Simulation summary

Calculations on a surface Si atom (bonded to 3 N, and to C of the adsorbate; 1.8 Å below the adsorbate-free surface's top heavy atom) beside reacted 3-hexyne (inserted into a surface Si-N bond) on amorphous Si3N4 slab terminated by NH2 (4.3 nm⁻²) and NH (4.3 nm⁻²) (adsorbed at a surface density of 0.86 × 10¹⁴ per cm²) with r2SCAN+rVV10 (remark: one small patch, and a learned potential made the glass; the surface is metastable, as it has a lower form; other products may be lower) yield a Si-N bond length (min) of 1.73 Å, a longest Si–N bond length of 1.79 Å and a d(Si–C_ads) of 1.85 Å.